Computed values

| Compound | System | Method | Remark | Bader charge of the attacked Zn [e] | Bader charge of the leaving O [e] | Bader charge of the molecule's N [e] | Bader charge of the transferred H [e] |
|---|---|---|---|---|---|---|---|
| InGaZnO4 glass | reaction Zn-O + NH3 → Zn-NH2 + H-O of one molecule with one Zn-O bond, at one 1.97 Å bond picked as typical, with the attacked Zn bonded to 5 O, and the leaving O to 1 Ga, 1 Zn and 1 In at angles of 99° and 126° to the bond, with the molecule beside it, before it reacts | r2SCAN+rVV10 | a learned potential made the glass; other bonds change too | 1.30 | -1.28 | -1.45 | 0.51 |
| ZnSnO3 glass | reaction Zn-O + NH3 → Zn-NH2 + H-O of one molecule with one Zn-O bond, at one 2.1 Å bond picked as typical, with the attacked Zn bonded to 6 O, and the leaving O to 3 Zn and 1 Sn at angles of 89°, 107° and 148° to the bond, with the molecule beside it, before it reacts | r2SCAN+rVV10 | a learned potential made the glass; other bonds change too | 1.33 | -1.26 | -1.34 | 0.45 |